Computed values

CoNiPt4 (#123) | HSE06 | V/N 14.3 A^3/atom
PbTi2 (#194) | HSE06 | second-order elastic constant C44 50.54 GPa | VRH Poisson's ratio 0.283 | longitudinal sound velocity vl (polycrystalline) 4.723 km s⁻¹ | vt (polycrystal) 2.599 km s⁻¹ | Debye temperature from elastic constants 324.8 K
Cl2MnO2Sr2 (#139), +0.8% uniaxial strain parallel to [001] | LDA | magnetization M 0.62 μB per atom
Al7Bi2P3Sb2 (#160) | PET-OMAD-S (machine-learned potential) | V/N 25.7 A^3/atom
Pd2Ta3 (#139), (001) plane strained biaxially by +2%, remaining dimensions unchanged | SevenNet-0 (machine-learned potential) (remark: without LO-TO splitting) | highest phonon wavenumber at q = 0 (without LO–TO splitting) 157 1/cm
Al6MoTi4W (#12) | r2SCAN+SOC | V/N 15.6 A^3/atom
CuPd2 (#139) | EAM (force field) | V/N 13.9 A^3/atom
3R-Se2Ta, +1.5% [1-100]/[11-20] shear strain | r2SCAN+D3(BJ) | ⟨dNN⟩ 2.585 angstrom | d_min(Se–first shell) 2.584 angstrom | maximum first-shell Se–neighbour separation r_max 2.599 angstrom